Computed values

Task: estimate the r2SCAN+rVV10 result for RbTl2ZnCl5 (space group I4/mcm).
Answer: EFG V_zz (Rb) -0.111 ×10²¹ V/m², η_Q(Rb) 0.00, magnitude of e²qQ/h at the Rb site 0.357 MHz, Rb NQR frequency ν_NQR (highest line) 0.179 MHz, EFG V_zz (Tl) -9.74 ×10²¹ V/m² and η_Q(Tl) 0.29

Task: estimate the r²SCAN result for Mg14CdZnO16 (space group Pmmm).
Answer: EFG V_zz (Cd) -7.79 ×10²¹ V/m², η_Q(Cd) 0.09, EFG V_zz (Zn) -5.19 ×10²¹ V/m², η_Q(Zn) 0.45, magnitude of e²qQ/h at the Zn site 15.3 MHz and Zn NQR frequency ν_NQR (highest line) 4.43 MHz

Task: estimate the r2SCAN+rVV10 result for KFeSe₂ (space group C2/c).
Answer: EFG V_zz (Se) -10.8 ×10²¹ V/m² and η_Q(Se) 0.46

Task: estimate the r²SCAN result for CmSiO₄ (space group I4₁/amd).
Answer: EFG V_zz (Si) -1.90 ×10²¹ V/m², η_Q(Si) 0.00, EFG V_zz (O) -4.38 ×10²¹ V/m², η_Q(O) 0.13, magnitude of e²qQ/h at the O site 2.71 MHz and O NQR frequency ν_NQR (highest line) 0.811 MHz

Task: estimate the r²SCAN result for Ag6SeF12 (space group R-3).
Answer: EFG V_zz (Ag) 2.30 ×10²¹ V/m², η_Q(Ag) 0.73, EFG V_zz (Se) 0.51 ×10²¹ V/m² and η_Q(Se) 0.00

Task: estimate the r2SCAN+rVV10 result for Tl₅AtCl₄ (space group C2/m).
Answer: EFG V_zz (At) -13.9 ×10²¹ V/m² and η_Q(At) 0.47

Task: estimate the r²SCAN result for BaNiGe3 (space group Cmcm).
Answer: EFG V_zz (Ba) 4.06 ×10²¹ V/m², η_Q(Ba) 0.11, magnitude of e²qQ/h at the Ba site 23.2 MHz, Ba NQR frequency ν_NQR (highest line) 11.6 MHz, EFG V_zz (Ni) 0.46 ×10²¹ V/m² and η_Q(Ni) 0.82

Q: What does r2SCAN+rVV10 give for BaAg2(CO3)2 (space group P-3)?
A: The EFG V_zz (Ag) is 17.2 ×10²¹ V/m², the η_Q(Ag) is 0.00, the EFG V_zz (Ba) is -5.30 ×10²¹ V/m², the η_Q(Ba) is 0.00, the magnitude of e²qQ/h at the Ba site is 30.3 MHz and the Ba NQR frequency ν_NQR (highest line) is 15.1 MHz.

Q: What does r2SCAN+rVV10 give for Fr2Rb2CuO2 (space group C2/m)?
A: The EFG V_zz (Cu) is -11.1 ×10²¹ V/m², the η_Q(Cu) is 0.06, the magnitude of e²qQ/h at the Cu site is 59.3 MHz, the Cu NQR frequency ν_NQR (highest line) is 29.7 MHz, the EFG V_zz (O) is 5.44 ×10²¹ V/m² and the η_Q(O) is 0.10.

Q: What does r²SCAN give for NbWMo (space group Fmm2)?
A: The EFG V_zz (Mo) is 1.01 ×10²¹ V/m², the η_Q(Mo) is 0.10, the magnitude of e²qQ/h at the Mo site is 0.538 MHz and the Mo NQR frequency ν_NQR (highest line) is 0.161 MHz.

Task: estimate the r²SCAN result for Li₂CaPaF₈ (space group I-4).
Answer: EFG V_zz (Ca) -0.69 ×10²¹ V/m², η_Q(Ca) 0.00, magnitude of e²qQ/h at the Ca site 0.679 MHz and Ca NQR frequency ν_NQR (highest line) 0.146 MHz

Task: estimate the r2SCAN+rVV10 result for Rb₂Np₂S₅ (space group Cmce).
Answer: EFG V_zz (Rb) -5.42 ×10²¹ V/m², η_Q(Rb) 0.56, magnitude of e²qQ/h at the Rb site 17.5 MHz and Rb NQR frequency ν_NQR (highest line) 9.20 MHz

Q: What does r²SCAN give for Fr₂LiRh₃F₁₂ (space group R-3m)?
A: The EFG V_zz (Fr) is 3.35 ×10²¹ V/m², the η_Q(Fr) is 0.00, the EFG V_zz (Li) is -0.036 ×10²¹ V/m², the η_Q(Li) is 0.00, the magnitude of e²qQ/h at the Li site is 0.035 MHz and the Li NQR frequency ν_NQR (highest line) is 0.018 MHz.

Task: estimate the r2SCAN+rVV10 result for C₁₀H₆Br₂Cl₄CuN₂ (space group C2/c).
Answer: EFG V_zz (Cu) -9.43 ×10²¹ V/m², η_Q(Cu) 0.40, magnitude of e²qQ/h at the Cu site 50.2 MHz, Cu NQR frequency ν_NQR (highest line) 25.7 MHz, EFG V_zz (N) -5.09 ×10²¹ V/m² and η_Q(N) 0.27

Q: What does r²SCAN give for Y₂Rh₃PdIn₂ (space group P3m1)?
A: The EFG V_zz (Pd) is -2.95 ×10²¹ V/m², the η_Q(Pd) is 0.00, the magnitude of e²qQ/h at the Pd site is 47.1 MHz and the Pd NQR frequency ν_NQR (highest line) is 14.1 MHz.

Q: What does r²SCAN give for Mg₂Rh₅GeP₂ (space group P4/mbm)?
A: The EFG V_zz (Mg) is 1.14 ×10²¹ V/m², the η_Q(Mg) is 0.58, the magnitude of e²qQ/h at the Mg site is 5.48 MHz, the Mg NQR frequency ν_NQR (highest line) is 1.55 MHz, the EFG V_zz (Ge) is -1.73 ×10²¹ V/m² and the η_Q(Ge) is 0.00.